Crystal; Symmetry; System; Method; Remark; Result; experiment
Sr3CoIrO6; R-3c; -; PBE; doubtful: it includes the strain energy of another functional's geometry; ΔE_f -2.0 eV atom⁻¹; -
Mg4TiSnO8; F-43m, #216; +4.5% shear strain between [110] and [001]; HSE06; -; calculated band gap E_g 4.6 eV; -
Pt2Pd3Ge2Sn3; P3m1, #156; at 4 GPa; optB88-vdW; -; volume 21 Å^3/atom; -
zinc-blende GaBi; F-43m, #216; -0.8% uniaxial strain along [001]; r2SCAN; -; volume 32 Å^3/atom; -
Hf3Co4Pb4; Immm; -; PBE; -; total magnetic moment per atom 0.0 μ_B/atom; -
Ga3AlN2P2; P3m1, #156; -; PBEsol; without LO-TO splitting; ω_max(Γ) 601 cm⁻¹; -
CdS; P3m1; +1.5% biaxial strain in the (0001) plane; PBEsol; -; electron band mass 0.11 mₑ; unstrained CdS (P63mc): electron mass 0.21 m_e (average weighted mass)
Ru2PtCuAl; I4mm, #107; -; r2SCAN; -; calculated band gap E_g 0.0 eV; -
La2NiZnSb4; P-4m2, #115; at 4 GPa; PBEsol; -; relative change in volume ΔV/V_0 -4.758 %; -
HfZrS2Se2; P3m1, #156; -; PBE+D3(BJ); -; ΔE_f -1.5 eV atom⁻¹; -
BiSc3Se3Te3; -; isolated sheet; MACE-MPA-0 (machine-learned potential); -; ΔE_f -1.1 eV atom⁻¹; -
rock-salt KF; -; +3.6% biaxial strain in the (111) plane, other dimensions held; MACE-MPA-0 (machine-learned potential); -; "E_strained − E_unstrained 10.58 meV per atom; mean biaxial stress (tension positive) 2.200 GPa"; -